With HSE06 ΔSCF on r2SCAN+rVV10 geometries, we obtain for an F atom (bonded to Mo; F-Mo 1.85 Å) of intact adsorbed MoF6 on bare GaN(10-10) (coverage 1.01 per nm²) (remark: its lab check passed, but had no case like this; less sure, as electrons probably drifted into a level that the hole pulls down) an E<sub>B</sub>(F 1s) (adsorbate-free surface E<sub>vac</sub> = 0, calibrated to one experimental line) of 689.20 eV. With r2SCAN ΔSCF, we obtain for an added F atom (bonded to 1 Si at 1.65 Å and 1 Ti at 2.21 Å with an angle of 128°; 2.0 Å into the amorphous SiO2 from the electrode's outer plane) at F on O's site (2.0 Å into the amorphous SiO2 from the electrode's outer plane) in a stack of amorphous SiO2 between TiN(001) electrodes with 1.7 more O per nm² (remark: atoms' shifts narrowly missed their lab check; one small model of the interface; the oxide's binding energies are probably too high) a F 1s core-electron binding energy (CEBE) from the Fermi level, with one-line calibration to experiment of 687.23 eV. With PBEsol ΔSCF on r2SCAN+rVV10 geometries, we obtain for a surface F atom (bonded to Si, and to Al of the adsorbate; level with the adsorbate-free surface's top heavy atom) beside intact adsorbed AlCl3 on β-Si3N4(0001) with 6.0 F and 6.0 NH per nm² (coverage 0.67 per nm²) (remark: its lab check passed, but had no case like this) an E<sub>B</sub>(F 1s) (adsorbate-free surface E<sub>vac</sub> = 0, calibrated to one experimental line) of 693.30 eV. With PBEsol ΔSCF on r2SCAN+rVV10 geometries, we obtain for a surface F atom (bonded to Al; 0.1 Å below the adsorbate-free surface's top heavy atom; one of 3 alike) beside reacted HBr (split into Br (on Al) and H (on F)) on AlN(0001) slab with three F adatoms per four first-layer Al atoms (coverage 1.00 per nm²) (remark: its lab check passed, but had no case like this; the slab has an unscreened polarization field; the slab's own field lowers the top's lines by roughly 0.55 eV against the substrate's; other products may be lower) an E<sub>B</sub>(F 1s) (adsorbate-free surface E<sub>vac</sub> = 0, calibrated to one experimental line) of 690.43 eV. Calculations on an F atom (bonded to Si of the surface) of adsorbed atomic F on H-covered Si(100)-p(2×1) with all dimers doubly occupied (one H per dimer Si) (coverage 0.85 per nm²) with r2SCAN ΔSCF on r2SCAN+rVV10 geometries (remark: its lab check passed, but had no case like this; a bond of the surface opens) yield an E<sub>B</sub>(F 1s) (adsorbate-free surface E<sub>vac</sub> = 0, calibrated to one experimental line) of 690.23 eV. Calculations on an F atom (bonded to Si, and to Hf of the surface) of intact adsorbed SiF4 on surface-hydroxylated m-HfO<sub>2</sub>(001) (7.6 OH_br/nm²) (coverage 0.95 per nm²) with HSE06 ΔSCF on r2SCAN+rVV10 geometries (remark: its lab check passed, but had no case like this) yield an E<sub>B</sub>(F 1s) (adsorbate-free surface E<sub>vac</sub> = 0, calibrated to one experimental line) of 690.63 eV. Calculations on an F atom (in CF2; bonded to C; one of 2 alike) of reacted CF2 (inserted into a surface Si-N bond) on amorphous Si2N2O with 1.7 NH2, 3.4 OH and 3.4 NH per nm² (coverage 0.85 per nm²) with PBEsol ΔSCF on r2SCAN+rVV10 geometries (remark: its lab check passed, but had no case like this; one small patch, and a learned potential made the glass; the surface is metastable, as it has a lower form; other products may be lower) yield an E<sub>B</sub>(F 1s) (adsorbate-free surface E<sub>vac</sub> = 0, calibrated to one experimental line) of 691.10 eV. Calculations on an F atom (bonded to 2 Mg of the surface) of reacted XeF2 (split into Xe (with no bond to the surface) and 2 × F (on Mg)) on clean (100) surface of MgO (coverage 0.71 per nm²) with r2SCAN ΔSCF on r2SCAN+rVV10 geometries (remark: its lab check passed, but had no case like this; other products may be lower) yield an E<sub>B</sub>(F 1s) (adsorbate-free surface E<sub>vac</sub> = 0, calibrated to one experimental line) of 687.71 eV.